{"compound": "RbLiMoO4", "space_group": "P63", "system": "(10-10) facet", "method": "r²SCAN", "surface energy γ [J m⁻²]": 0.34}
{"compound": "GdGaSn2", "space_group": "Cmcm", "system": "(131) facet", "method": "r²SCAN", "surface energy γ [J m⁻²]": 0.82}
{"compound": "Rh2CoSn", "space_group": "I4/mmm", "system": "(111) facet", "method": "r²SCAN", "electron work function [eV]": 4.31}
{"compound": "NbNi2Se3", "space_group": "P21/m", "method": "r²SCAN", "net spin moment [μB/atom]": 0.00}
{"compound": "ordered CaZr0.5Ti0.5SiO5", "space_group": "P-1", "method": "r2SCAN, Reuss's bound at 300 K", "r2SCAN Reuss-averaged bulk modulus at 300 K [GPa]": 113.8}
{"compound": "Sc3Fe7B2", "space_group": "R-3m", "system": "(01-18) surface", "method": "r²SCAN", "electron work function [eV]": 3.89}
{"compound": "Ag6Al", "space_group": "C2/m", "method": "r²SCAN", "average volume per atom [Å³ per atom]": 16.9}
{"compound": "hexagonal FeInO3", "system": "transition: Néel", "method": "HSE06 fit to orders", "Curie-Weiss temperature from HSE06 energy mapping [K]": -1037}
{"compound": "RuGe2", "space_group": "C2/m", "system": "(111) facet", "method": "r²SCAN", "electron work function [eV]": 4.69}
{"compound": "BaLaZnRuO6", "space_group": "P1", "system": "(11-1) facet", "method": "r²SCAN", "surface energy γ [J m⁻²]": 1.14}
{"compound": "LiSnCl3", "space_group": "R3c", "method": "r2SCAN+rVV10", "formation energy [eV per atom]": -1.56}
{"compound": "Mg2O(SO4)", "space_group": "C2/m", "method": "r²SCAN", "formation energy [eV per atom]": -2.29}
{"compound": "LiRhO2", "space_group": "Fd-3m", "method": "HSE06", "formation energy [eV per atom]": -1.40}
{"compound": "ScHf4TaGe4", "space_group": "P4/m", "method": "r²SCAN", "maximum magnetic moment on an individual atom [μB]": 0.15, "magnetization [T]": 0.05, "magnitude of the spin polarization at the Fermi level [%]": 12}
{"compound": "3R-CuGaO2", "method": "r2SCAN+rVV10", "formation energy [eV per atom]": -1.55}
{"compound": "ZnBeSe2", "space_group": "I-42d", "method": "r²SCAN", "K_0 [GPa]": 72}
{"compound": "KBa2IO6", "space_group": "Fm-3m", "method": "r²SCAN", "crystal density [g/cm³]": 5.54, "ΔE vs. competing phases [meV/atom]": 17, "crystal binding energy relative to isolated atoms [eV per atom]": 4.24}
{"compound": "AlCrSbO6", "space_group": "P-421m", "method": "r²SCAN", "average volume per atom [Å³ per atom]": 9.9}
{"compound": "Fe5Si2B", "space_group": "I4/mcm", "method": "r²SCAN", "crystal density [g/cm³]": 6.87, "ΔE vs. competing phases [meV/atom]": 45, "crystal binding energy relative to isolated atoms [eV per atom]": 5.08, "electronic density of states at the Fermi level N(E_F) [per eV per atom]": 0.69}
{"compound": "LiSiBO4", "space_group": "I-4", "method": "r2SCAN0", "theoretical band gap [eV]": 9.91}
{"compound": "Fe2MnSi", "space_group": "Fm-3m", "method": "r²SCAN", "crystal density [g/cm³]": 7.49, "ΔE vs. competing phases [meV/atom]": 85, "crystal binding energy relative to isolated atoms [eV per atom]": 4.49, "electronic density of states at the Fermi level N(E_F) [per eV per atom]": 0.58}
{"compound": "Ruddlesden-Popper Ba2SnO4", "space_group": "I4/mmm", "method": "HSE06", "theoretical minimum direct energy gap [eV]": 4.72, "theoretical electronic band gap E_g with SOC included [eV]": 4.37}
{"compound": "CaNi2Ga3", "space_group": "Cmcm", "method": "r²SCAN", "K_0 [GPa]": 96}
{"compound": "MgO", "space_group": "Fm-3m", "method": "diffusion Monte Carlo on cohesion (with LDA's fixed nodes)", "E_coh (DMC) [eV per atom]": 5.13, "expt.": "cohesive energy 5.39 eV per atom"}
{"compound": "Na2AgF4", "space_group": "P21/c", "method": "HSE06", "theoretical band gap [eV]": 2.97}
{"compound": "La2MgNiO6", "space_group": "R-3", "method": "a learned potential, quasi-harmonic to first order, on a structure that the potential relaxed and DFT didn't", "orientationally averaged coefficient of linear thermal expansion α at 300 K from a machine-learned interatomic potential [ppm/K]": 8.8, "thermodynamic Grüneisen parameter at 300 K computed with a machine-learned interatomic potential": 1.54, "α_V K_T (300 K, ML potential) [MPa/K]": 4.34, "MLIP-predicted coefficient of thermal expansion α_a at 300 K [ppm/K]": 4.1, "linear thermal expansion coefficient along the b axis at 300 K from a machine-learned potential [ppm/K]": 4.1, "α_c (300 K, MLIP) [ppm/K]": 18.1}
{"compound": "Cd2Zn", "space_group": "Fm-3m", "method": "r²SCAN", "average volume per atom [Å³ per atom]": 21.4}
{"compound": "BaAlGe5O2N7", "space_group": "P1", "method": "HSE06", "theoretical band gap [eV]": 4.02}
{"compound": "NaSrTeF", "space_group": "P4/nmm", "method": "r2SCAN+rVV10", "net spin moment [μB/atom]": 0.00}
{"compound": "CuFe2V3O12", "space_group": "P-1", "method": "r2SCAN+U", "G-modulus [GPa]": 34, "Young's modulus [GPa]": 88}
{"compound": "Ca3N2", "space_group": "C2/m", "method": "diffusion Monte Carlo on cohesion (with LDA's fixed nodes, against r2SCAN)", "DMC correction to the cohesive energy [eV per atom]": -0.22}
{"compound": "24R-SiC", "space_group": "R3m", "method": "HSE06", "theoretical band gap [eV]": 2.61, "expt.": "band gap 2.73 eV (24R, indirect, exciton energy gap, free-exciton binding energy not added, low temperature, optical absorption and luminescence)"}